DFT results

Task: estimate the r²SCAN result for tetragonal Co2Y3B2N3 (#139) (remark: metallic, and in good metals electrons carry most of the heat).
Answer: Pugh's ratio B/G 1.64, v_l 7.60 km/s, sound velocity v_T (shear mode) 4.41 km/s, Debye sound velocity v_D 4.89 km/s, Debye temperature (Θ_D) 638 K and κ_min 1.8 W m-1 K-1

Q: What does r²SCAN give for orthorhombic AlNi2Y2 (#71)?
A: The Y 4d PDOS at E_F (states/eV/Y atom) is 0.53, the Ni 3d PDOS at E_F (states/eV/Ni atom) is 0.45 and the Al 3p PDOS at E_F (states/eV/Al atom) is 0.63.